[r2SCAN + T-matrix] wurtzite AlN (space group P63mc), Cd on Al's site, charge -1 (remark: not checked against measurements; the defect's scattering is probably a little low; a charged defect's resonance can depend on the cell's size): lowest resonant phonon-scattering frequency, sharp or broad, from the scattering phase shifts = 3.5 THz
[r2SCAN + T-matrix] diamond (carbon), substitutional Te atom, charge +2 (remark: not checked against measurements): lowest resonant phonon-scattering frequency, sharp or broad, from the scattering phase shifts = 6.7 THz
[HSE06 (partly with r2SCAN force constants) + T-matrix] alpha-Al2O3 (space group R-3c), Nb on Al's site, charge -1, 3 unpaired electrons (remark: not checked against measurements; the defect's scattering is probably a little low; a charged defect's resonance can depend on the cell's size; leaves out scattering by the defect's spin or reorientation): lowest resonant phonon-scattering frequency, sharp or broad, from the scattering phase shifts = 4.9 THz
[PBEsol (partly with r2SCAN force constants) + T-matrix] diamond cubic silicon (space group Fd-3m), substitutional N atom, charge -1, N relaxed off the site (remark: not checked against measurements; from a small supercell, whose images affect the defect strongly; sensitive to a small gap between the defect's levels): lowest resonant phonon-scattering frequency, sharp or broad, from the scattering phase shifts = 2.6 THz
[PBEsol (partly with r2SCAN force constants) + T-matrix] 4H-SiC (space group P63mc), Li on C's site, 4H polytype, quasi-cubic (k) C site, charge -1, Li relaxed off the site, like an interstitial beside a vacancy (remark: not checked against measurements; the defect's scattering is probably a little low; a charged defect's resonance can depend on the cell's size; from a small supercell, whose images affect the defect strongly): lowest resonant phonon-scattering frequency, sharp or broad, from the scattering phase shifts = 6.4 THz